DFT results

(100)-oriented fct PtFe surface, outermost layer Fe, subsurface Pt; r2SCAN; work function Φ 3.90 eV